Within ωB97X-D3(BJ), gaseous ZrCpH2⁻ (triplet, anion of: (cyclopentadienyl)dihydridozirconium) is found to have a ∠H–Zr–H of 111 °.

Within optB86b-vdW on r2SCAN geometries, Co diffusion via vacancies in TiB$_{2}$ (P6/mmm) (on Ti's site, paired with a vacancy of Ti) (remark: not checked against measurements; may not be converged with the cell's size) is found to have a binding energy of the solute–vacancy pair (positive values mean binding) of 0.19 eV.

Within RPBE, substitutional P on the Si site in PtSi (Pnma) (remark: not checked against measurements; the crystal distorts easily, so it may depend on the cell) is found to have a formation energy relative to the most stable P site in the extreme Pt-rich limit, where a native defect has zero formation energy of 0.00 eV, a formation energy relative to the most stable P site in the extreme Si-rich limit, where a native defect has zero formation energy of 0.05 eV and a formation energy relative to the most stable P site, at the midpoint of the chemical potential range of 0.00 eV.

Au on Si's site in 4H-SiC (P63mc) (in its lowest form at each charge) was studied in DD-r2SCAN (remark: not checked against measurements), where its lowest principal value of the defect elastic dipole, q = -1, Fermi energy at the valence-band maximum (expansion positive) equals 9.3 eV, its elastic dipole P$_{mid}$ (intermediate eigenvalue, positive for outward expansion of the crystal), charge -1, E$_{F}$ = VBM equals 9.3 eV and its largest principal value of the elastic dipole tensor in charge state -1 with the Fermi level at the VBM (positive for lattice expansion) equals 23.2 eV.

the elementary step MoO$_{2}$Cl* + * → MoO$_{2}$* + Cl* on Mo$_{3}$Si(110) with Si termination was studied in r2SCAN+rVV10//rev-vdW-DF2 (remark: the same calculation in rev-vdW-DF2 missed its lab check), where its activation energy from the adsorbed reactant equals 0.44 eV.

The band of the antisymmetric C-H stretch of CH3 bonded to N (the lower in wavenumber of 2 such; 9 modes per cell) at the reacting site after the step O-H* + Hf(NMe2)4 → O-Hf(NMe2)3* + HNMe2 on germanium (100)-(2×1) surface with one OH group and one hydrogen atom per dimer and the groups lined up on one side of the row (1.3 nm² cell) was studied in GGA-PBEsol (remark: the product may have lower forms), where its average interatomic distance in the bonds that stretch equals 1.111 angstrom.

a two-atom system of uncharged Se and Tl in free space (lowest electronic state found, spin-unrestricted) was studied in scalar-relativistic ωB97M-V (remark: unlike r2SCAN's), where its N↑ − N↓ at 0.4 Å separation equals 3 and its N↑ − N↓ at 0.45 Å separation equals 1.

The reaction MoCl5 → MoCl4* + Cl* at a full inhibitor layer of trimethoxy(propyl)silane (bound by Si(nPr)(OMe)3 → SiC6H15O3* + ½ H2; 1.8 per nm²), less one molecule per cell, on bare Pt(111) (1.67 nm² cell) was studied in optB88-vdW//r2SCAN+rVV10 (remark: not checked against measurements; its electronic state is in doubt), where its transition-state energy referenced to the reactants at infinite separation equals -2.83 eV, its activation barrier relative to the adsorbed state equals 0.19 eV, its shift of the transition-state energy by the inhibitor, inhibited less uninhibited surface, each at its best site equals -0.49 eV and its adsorbed-product state energy with respect to the isolated reactants equals -3.06 eV.

The removal of one surface atom as SiCl3(g) on Si(111), with one Cl on each top Si atom, after adsorbing 3.5 Cl per nm² (1.15 nm² cell) was studied in RPBE//r2SCAN+rVV10 (remark: not checked against measurements; a rebuilt layer, which a real surface needn't reach; an upper bound), where its energy cost of removal at the easiest site found, with any ligands abstracted from the surface equals 1.26 eV.

the reaction TaCp(CO)3* → Ta(CO)3* + (Cp)* on Si-terminated TaSi2(10-12) was studied in harmonic transition-state theory on r2SCAN+rVV10//rev-vdW-DF2 (remark: the same calculation in rev-vdW-DF2 missed its lab check on barriers; the surface itself rearranges; the barrier may be far too high, as the path may not begin at the reactant's lowest pose; no saddle was found on the path), where its log10 k$_{fwd}$ (s⁻¹) at 200 °C equals -3.9, its log10 k$_{fwd}$ (s⁻¹) at 300 °C equals -0.6, its log10 k$_{fwd}$ (s⁻¹) at 400 °C equals 1.7 and its log10 k$_{b}$ (s⁻¹ per site, unit coverages) at 300 °C equals 1.7.

the gas-phase dissociative electron attachment e⁻ + CrBr4 → CrBr3 + Br⁻ was studied in r2SCAN-D4//ωB97X-D3(BJ) (remark: not checked against measurements), where its thermochemical threshold at 0 K equals -0.91 eV.

Within harmonic transition-state theory on RPBE//rev-vdW-DF2, the reaction Ir(C2H4)2(Cp)* + H* → Ir(C2H4)2* + CpH* on Ir(111) (remark: the path may rise further; only an estimate, as no saddle converged) is found to have a log10 of the forward rate constant in s⁻¹ at 200 °C, per site at unit coverages of -2.3, a log10 of the forward rate constant in s⁻¹ at 300 °C, per site at unit coverages of 0.4, a log10 of the forward rate constant in s⁻¹ at 400 °C, per site at unit coverages of 2.3 and a log10 k$_{b}$ (s⁻¹ per site, unit coverages) at 300 °C of -12.1.

t-Hf$_{0.5}$Zr$_{0.5}$O$_{2}$ (space group P42/nmc) co-doped with 6.25% Al and 3.12% Ge on cation sites plus 1.56% compensating V_O per O site (stress-free, one quasi-random Zr15Hf14Al2GeO63 cell) was studied in r2SCAN+rVV10 (remark: the tetragonal cell is distorted, and is tetragonal only on average), where its Ge effective coordination number equals 4.8, its average bond distance of Ge to its bonded neighbors equals 1.841 angstrom, its O effective coordination number equals 3.1 and its average bond distance of O to its bonded neighbors equals 2.096 angstrom.

gaseous AlCl(OEt)⁺ (singlet, cation of: chloro(ethoxo)aluminium) was studied in ωB97X-D3(BJ), where its ZPE equals 1.967 eV.

Within ωB97X-D3(BJ), the gas-phase abstraction Ni(acac)2 + OH → Ni(CH3C(O)CHC(CH2)O)(acac) + H2O (acac: acetylacetonate) (remark: a ground state's spin is unsure) is found to have a length of the reacting C–H bond in the first reactant of 1.10 angstrom, a Mayer bond index for the C-H bond that reacts in the first reactant of 0.96, an atomic charge of Ni in the first reactant from Hirshfeld population analysis of 0.42 e and a partial charge on the reacting carbon atom of the first reactant (Hirshfeld) of -0.12 e.

Vanadium on a lattice site in diamond (C) (charge -1, 2 unpaired electrons, no free-carrier scattering, 1e20 defects/cm³, 300 K, relaxation-time approximation) was studied in r2SCAN + T-matrix and Boltzmann transport (remark: this method missed its lab check on dopants that give free carriers; leaves out scattering by the defect's spin or reorientation), where its phonon frequency at 50% cumulative lattice thermal conductivity equals 5.5 THz and its phonon mean free path ℓ at which the normalised accumulated κ is 50% equals 470 nm.